First-principles data

optB88-vdW run on titanium ruthenium silicide TiRuSi (space group Pnma), Ge_{Si}, 1-in-8 replacement finished: near-Fermi-level density of states (DOS, window half-width ≈ 0.4 eV) = 0.568 states/eV per atom
DFT (LDA) run on Ge₈Si₃Sn₃ (space group P1), Pb_{Si} (next to 4 Ge), 1-in-6 replacement finished: near-Fermi-level density of states (DOS, window half-width ≈ 0.4 eV) = 0.069 states/eV per atom
hybrid DFT (HSE06) run on Ta-V-W-Mo compound TaVW₄Mo₂ (space group P4̄m2), Zr_{Ta}, 1-in-4 replacement finished: near-Fermi-level density of states (DOS, window half-width ≈ 0.4 eV) = 0.380 states/eV per atom
rev-vdW-DF2 run on zirconium nitride Zr₃N (space group R3̄c), Bᵢ⁰, 32-atom host supercell finished: near-Fermi-level density of states (DOS, window half-width ≈ 0.4 eV) = 0.777 states/eV per atom
rMS-RPBEl run on Nb-W-Mo compound NbW₂Mo₅ (space group I4/mmm), Mo_{W}⁰, 32-atom host supercell finished: near-Fermi-level density of states (DOS, window half-width ≈ 0.4 eV) = 0.493 states/eV per atom
DFT-PBEsol run on silver rhodium chloride Ag₂RhCl₆ (space group R3̄), V_{Ag}⁰, 36-atom host supercell finished: near-Fermi-level density of states (DOS, window half-width ≈ 0.4 eV) = 0.763 states/eV per atom
hybrid DFT (HSE06) run on Ta4GaC3 (space group P63/mmc), N substituting for C (site 1 of 2), 16.7% N finished: near-Fermi-level density of states (DOS, window half-width ≈ 0.4 eV) = 0.262 states/eV per atom
DFT-PBEsol run on Pd-Al compound Pd₅Al₂ (space group C2/c), Pt_{Pd} (12-fold site), 1-in-20 replacement finished: near-Fermi-level density of states (DOS, window half-width ≈ 0.4 eV) = 0.371 states/eV per atom
LDA (VWN) run on MnFe3 (space group P4/mmm) finished: near-Fermi-level density of states (DOS, window half-width ≈ 0.4 eV) = 1.202 states/eV per atom, electron spin polarization in an energy window around EF = 36.68 %, maximum site-projected spin moment = 2.250 μB
SOGGA11 run on Zr-Ta-Co-Ni compound Zr₅Ta₃Co₂Ni₂ (space group Cm) finished: near-Fermi-level density of states (DOS, window half-width ≈ 0.4 eV) = 1.077 states/eV per atom
DFT (r2SCAN) run on Ti5TaAl6 (space group Cmmm), neutral Ti vacancy (next to 8 Al, 1 Ta and 3 Ti), 36-atom cell finished: near-Fermi-level density of states (DOS, window half-width ≈ 0.4 eV) = 0.744 states/eV per atom
DFT-PBEsol run on hafnium selenide Hf₅Se₄ (space group I4/m), V_{Hf}⁰ (13-fold site), 27-atom host supercell finished: near-Fermi-level density of states (DOS, window half-width ≈ 0.4 eV) = 0.569 states/eV per atom